DFT results

Calculations on the reaction Si2H6* → SiH3SiH2* + H* on Si-terminated C54-TiSi2(111) precovered with 1.7 C6H6 per nm² (1.82 nm² cell) with harmonic transition-state theory on optB88-vdW//rev-vdW-DF2 (remark: the same calculation in rev-vdW-DF2 missed its lab check on clean surfaces' barriers; an adsorbed state may be short-lived; it may split as it lands) yield a log10 of the forward rate coefficient in s⁻¹ at 200 °C of 11.6, a log10 of the forward rate coefficient in s⁻¹ at 300 °C of 11.8 and a log10 of the forward rate coefficient in s⁻¹ at 400 °C of 11.9.

With harmonic transition-state theory on optB88-vdW//rev-vdW-DF2, we obtain for the reaction Ni(CH2CHCH2)(Cp)* + H* → Ni(Cp)* + CH3CHCH2* on Ni/Si-terminated NiSi(111) precovered with 2.6 H per nm² (1.16 nm² cell) (remark: the same calculation in rev-vdW-DF2 missed its lab check on clean surfaces' barriers; the layer rearranges into a higher form than its reference, and a lower one may exist; the path may rise further; only an estimate, as no saddle converged; may be too fast, as any rise to the separated fragments isn't counted) a log10 of the forward rate constant in site⁻¹ s⁻¹ at 200 °C and unit coverages of 6.1, a log10 of the forward rate constant in site⁻¹ s⁻¹ at 300 °C and unit coverages of 7.2 and a log10 of the forward rate constant in site⁻¹ s⁻¹ at 400 °C and unit coverages of 7.9.

Calculations on the reaction NH3* + O* → NH2* + OH* on Ir(111) precovered with 9.7 O per nm² (surface cell area 1.03 nm²) with harmonic transition-state theory on RPBE//rev-vdW-DF2 (remark: the layer rearranges into a higher form than its reference, and a lower one may exist; the search may have missed a lower arrangement of the layer) yield a log10 of the forward rate constant in site⁻¹ s⁻¹ at 200 °C and unit coverages of 8.0, a log10 of the forward rate constant in site⁻¹ s⁻¹ at 300 °C and unit coverages of 9.0, a log10 of the forward rate constant in site⁻¹ s⁻¹ at 400 °C and unit coverages of 9.7 and a log10 of the backward rate constant in site⁻¹ s⁻¹ at 300 °C and unit coverages of 13.1.

Calculations on the reaction CCC* → C2* + C* on Ni(111) with harmonic transition-state theory on rev-vdW-DF2 (remark: this method missed its lab check on barriers; the surface itself rearranges) yield a log10 of the forward rate coefficient in s⁻¹ at 200 °C of -1.9, a log10 of the forward rate coefficient in s⁻¹ at 300 °C of 0.7 and a log10 of the forward rate coefficient in s⁻¹ at 400 °C of 2.5.

Calculations on the reaction Ru(Me-amd)2(CO)2* → Ru(Me-amd)2(CO)* + CO* on Al-terminated RuAl(100) precovered with 1.9 CH3CH(CH2)CH3 per nm² (1.61 nm² cell, Me-amd: N,N'-dimethylacetamidinate) with harmonic transition-state theory on rev-vdW-DF2 (remark: this method missed its lab check on clean surfaces' barriers; the saddle has no imaginary mode on a rigid slab; DFT didn't follow the whole path; may be too fast, as any rise to the separated fragments isn't counted) yield a log10 of the forward rate coefficient in s⁻¹ at 200 °C of 6.1, a log10 of the forward rate coefficient in s⁻¹ at 300 °C of 7.1, a log10 of the forward rate coefficient in s⁻¹ at 400 °C of 7.7 and a base-10 logarithm of the reaction probability per incident gas molecule at 300 °C, if not blocked by the layer of 0.0.

With harmonic transition-state theory on r2SCAN+rVV10//rev-vdW-DF2, we obtain for the reaction MoO2(acac)2* → MoO2(CH3C(O)CHC(CH2)O)(acac)* + H* on Mo(321) (acac: acetylacetonate) (remark: the same calculation in rev-vdW-DF2 missed its lab check on barriers; the barrier may be far too high, as the path may not begin at the reactant's lowest pose) a log10 of the forward rate coefficient in s⁻¹ at 200 °C of 8.6, a log10 of the forward rate coefficient in s⁻¹ at 300 °C of 9.4 and a log10 of the forward rate coefficient in s⁻¹ at 400 °C of 9.9.

With harmonic transition-state theory on RPBE//rev-vdW-DF2, we obtain for the elementary step Rh(acac)3* → Rh(acac)2* + acac* on Rh(211) with 5.6 NH nm⁻² preadsorbed (1.78 nm² cell, acac: acetylacetonate) (remark: DFT didn't follow the whole path; may be too fast, as any rise to the separated fragments isn't counted; the reactant is unbound in this method, so this means little) a log10 of the forward rate coefficient in s⁻¹ at 200 °C of -16.6, a log10 of the forward rate coefficient in s⁻¹ at 300 °C of -11.7 and a log10 of the forward rate coefficient in s⁻¹ at 400 °C of -8.2.

Calculations on the reaction Pt(CH3)2(CO)2* → Pt(CH3)2(CO)* + CO* on Si-terminated PtSi(011) (axes b < a < c) precovered with 3.8 N(CH3)2 per nm² (surface cell area 1.58 nm²) with harmonic transition-state theory on r2SCAN+rVV10//rev-vdW-DF2 (remark: the same calculation in rev-vdW-DF2 missed its lab check on clean surfaces' barriers; may be too fast, as any rise to the separated fragments isn't counted) yield a log10 of the forward rate coefficient in s⁻¹ at 200 °C of 8.9, a log10 of the forward rate coefficient in s⁻¹ at 300 °C of 9.8, a log10 of the forward rate coefficient in s⁻¹ at 400 °C of 10.4 and a base-10 logarithm of the reaction probability per incident gas molecule at 300 °C, if not blocked by the layer of -0.2.

Calculations on the reaction Ru(hfac)2(CO)2* → Ru(hfac)(CO)2* + hfac* on Ru(0001) precovered with 23.9 B per nm² (1.59 nm² cell, hfac: hexafluoroacetylacetonate) with harmonic transition-state theory on optB88-vdW//rev-vdW-DF2 (remark: the same calculation in rev-vdW-DF2 missed its lab check on clean surfaces' barriers; the surface itself rearranges; the search may have missed a lower arrangement of the layer; only an estimate, as no saddle converged; may be too fast, as any rise to the separated fragments isn't counted) yield a log10 of the forward rate coefficient in s⁻¹ at 200 °C of 3.8, a log10 of the forward rate coefficient in s⁻¹ at 300 °C of 5.6, a log10 of the forward rate coefficient in s⁻¹ at 400 °C of 6.9 and a log10 of the reactive uptake coefficient per gas-surface collision at T = 300 °C of -2.8.

Calculations on the SiCl2SiCl3–Cl bond-breaking step Si2Cl6* → SiCl2SiCl3* + Cl* on Si-terminated CoSi2(111) with 5.4 CH2CHCH2 nm⁻² preadsorbed (surface cell area 1.12 nm²) with harmonic transition-state theory on optB88-vdW//rev-vdW-DF2 (remark: the same calculation in rev-vdW-DF2 missed its lab check on clean surfaces' barriers; the surface itself rearranges; the barrier may be too high, as the path starts above the reactants' lowest state; the layer rearranges into a higher form than its reference, and a lower one may exist; the barrier may be too low, as DFT didn't follow the whole path; may be too fast, as any rise to the separated fragments isn't counted) yield a log10 of the forward rate coefficient in s⁻¹ at 200 °C of -0.1, a log10 of the forward rate coefficient in s⁻¹ at 300 °C of 2.2 and a log10 of the forward rate coefficient in s⁻¹ at 400 °C of 3.8.

Calculations on the reaction CHOH* → COH* + H* on Hf/N-terminated HfN(100) with harmonic transition-state theory on RPBE//rev-vdW-DF2 yield a log10 of the forward rate coefficient in s⁻¹ at 200 °C of -0.6, a log10 of the forward rate coefficient in s⁻¹ at 300 °C of 1.7, a log10 of the forward rate coefficient in s⁻¹ at 400 °C of 3.3 and a log10 of the backward rate constant in site⁻¹ s⁻¹ at 300 °C and unit coverages of 5.2.

Calculations on the surface dissociation step SiCl2OCH(CH3)2* + * → SiClOCH(CH3)2* + Cl* on Si/Ti-terminated Ti5Si3(0001) with harmonic transition-state theory on r2SCAN+rVV10//rev-vdW-DF2 (remark: the same calculation in rev-vdW-DF2 missed its lab check on barriers; run without spin, with rev-vdW-DF2's change with spin added; the program warned about an electronic state; further bonds break past the saddle) yield a log10 of the forward rate coefficient in s⁻¹ at 200 °C of 3.2, a log10 of the forward rate coefficient in s⁻¹ at 300 °C of 4.9, a log10 of the forward rate coefficient in s⁻¹ at 400 °C of 6.1 and a log10 of the backward rate constant in site⁻¹ s⁻¹ at 300 °C and unit coverages of -6.8.